* anatase TiO2 with 2 Sc for Ti and 1 O vacancy in 12 formula units, lowest arrangement found, stress-free, space group P1, the ideal anatase cell's axes a ≤ b: PBEsol on r2SCAN+rVV10 geometries (remark: this method missed its lab check) ε∞ along a 5.98, ε∞ along b 5.47, ε∞ (E ∥ c) 5.50
* the aqueous cleavage of the Si-N bond of Si(NH2)3-NHSiH3 (a cluster model of silicon nitride) by F⁻ with NH4⁺, 3 further explicit waters, etchant at 1 mol/L, its parts already together, associative path: LC-ωPBE-D3(BJ)/SMD//B3LYP-D4 (remark: this method missed its lab check; the change with temperature is unreliable; probably overstates the barrier, as another protonated group would leave first; ωB97M-V's Si-N barriers are far below those from measured etch rates) log10 of the reaction rate per bond in 1/s from the Eyring equation at 80 °C with the preassociated etchant complex at 1 M 2.4